DFT results

Crystal; Space group; Method; Remark; net magnetization [Bohr magnetons per atom]
CaRhF6; R-3, no. 148; HSE06; the magnetic order is undecided; 0.12
Rb2Pt3TiI6Cl6; P-1; r2SCAN; -; 0.00
VCrAl; P-3m1, no. 164; r2SCAN; -; 0.31
Sr3SnOSe4; Cmc2_1, no. 36; r2SCAN; -; 0.00